Sc3C2F (space group P-3m1) (P-3m1 configuration, 17% heteroatomic pairs) was studied in WC, where its density of states within about 0.4 eV of the Fermi level equals 0.527 states/eV per atom.
NbW3S8 (space group Pmm2) (under +2.25% shear between [100] and [001]) was studied in GFN1-xTB (tight binding), where its density of states within about 0.4 eV of the Fermi level equals 0.310 states/eV per atom, its energy relative to the unstrained cell equals 1.765 meV/atom and its shear stress equals 1.492 GPa.
Nb3Al3C5 (space group P63/mmc) was studied in PBE, where its density of states within about 0.4 eV of the Fermi level equals 0.299 states/eV per atom.
Hf6TaB7 (space group C2/m) (lattice fixed to that of Hf6TaC7) was studied in PBE, where its density of states within about 0.4 eV of the Fermi level equals 0.434 states/eV per atom.
In3Au5O4 (space group C2/m) was studied in PBEsol, where its density of states within about 0.4 eV of the Fermi level equals 0.180 states/eV per atom.
Pt2TiCu9 (space group P4/mmm) was studied in LDA, where its density of states within about 0.4 eV of the Fermi level equals 0.620 states/eV per atom.
ordered WSnS3.5Se0.5 (space group Pm) was studied in PBE+D3(BJ), where its density of states within about 0.4 eV of the Fermi level equals 0.323 states/eV per atom.
VCo2PdSi2 (space group P21/m) (on the lattice of VCo2NiSi2) was studied in PBE, where its density of states within about 0.4 eV of the Fermi level equals 0.824 states/eV per atom.